First-principles data

Hf3TiN4 (space group Pm-3m); DFT (r2SCAN); density of states within about 0.2 eV of the Fermi level 0.360 states/eV per atom
ReZn (space group Pm-3m), same cell size and shape as MnZn; DFT (r2SCAN); density of states within about 0.2 eV of the Fermi level 0.893 states/eV per atom; mean Fermi velocity 5.544 10⁵ m/s
MoP (space group P-6m2), -3% biaxial strain in the (0001) plane, other dimensions held; DFT (r2SCAN); density of states within about 0.2 eV of the Fermi level 0.312 states/eV per atom; mean Fermi velocity 7.385 10⁵ m/s
LaCu2 (space group P6/mmm), (11-20)-plane biaxial strain: -0.5%; PBE+D3; density of states within about 0.2 eV of the Fermi level 0.584 states/eV per atom; mean Fermi velocity 5.551 10⁵ m/s
SnSi3CGe3 (space group Cm), (010)-plane biaxial strain: +0.75%; DFT (LDA); density of states within about 0.2 eV of the Fermi level 0.183 states/eV per atom
TiRuPb (space group P-62m), at 2 GPa; LAK; density of states within about 0.2 eV of the Fermi level 0.557 states/eV per atom
Bi3AlN4 (space group P-43m); SCAN; density of states within about 0.2 eV of the Fermi level 0.320 states/eV per atom
NiCuAl3 (space group P3m1), at 10 GPa; DFT (PBEsol); density of states within about 0.2 eV of the Fermi level 0.190 states/eV per atom
A15 Cr3Ga, same cell size and shape as V3Ga; DFT (PBEsol); density of states within about 0.2 eV of the Fermi level 0.790 states/eV per atom; largest spin moment on one atom 0.000 μB
Sr2MnCoO6 (space group P4/mmm); DFT (PBEsol); density of states within about 0.2 eV of the Fermi level 0.599 states/eV per atom; spin polarisation near the Fermi level 3.17 %; largest spin moment on one atom 2.182 μB
Cs2NaCoF6 (space group Fm-3m); DFT (r2SCAN) (remark: doubtful: the average over energy may be far from the value at the Fermi level itself, and can even change the other way); density of states within about 0.2 eV of the Fermi level 0.761 states/eV per atom
NbMoSSe3 (space group P3m1); r²SCAN+rVV10; density of states within about 0.2 eV of the Fermi level 0.461 states/eV per atom